## CoSnSi2 (space group P4/mmm)
r²SCAN results
D_calc: 5.87 g/cm^3
E_hull (compound itself excluded from the hull): 355 meV/atom
atomization energy per atom: 4.28 eV/atom
Fermi-level density of states: 0.41 per eV per atom

## Cu2O(O2)(SeO3) (space group P-1)
r²SCAN+rVV10 results
V/N: 12.4 A^3/atom

## SrRuO5 (space group P6422)
r²SCAN results
V/N: 17.0 A^3/atom

## Si₂O₃S (space group P2₁)
diffusion Monte Carlo on cohesion (with LDA's fixed nodes) results
DMC cohesive energy: 5.87 eV/atom

## Ca₂YP (space group P4/nmm)
r²SCAN+rVV10 results
E_form: -0.90 eV/atom

## Pt2O2(SeO3) (space group Cmc21)
r²SCAN+rVV10 results
V/N: 14.7 A^3/atom

## Ir2AsO5 (space group Pnma)
r²SCAN+rVV10 results
E_form: -0.93 eV/atom

## SrSnGeO5 (space group C2/c)
r²SCAN results
V/N: 13.5 A^3/atom